Q: What does r2SCAN+rVV10 with HSE06 band edges give for the tetragonal Ba2ZrO4 (110)/trigonal CaCd2Sb2 (01-11) interface, coincidence cell 2?
A: The ΔEv (Ba2ZrO4 relative to CaCd2Sb2) is -3.02 eV and the ΔEc (Ba2ZrO4 relative to CaCd2Sb2) is 1.01 eV.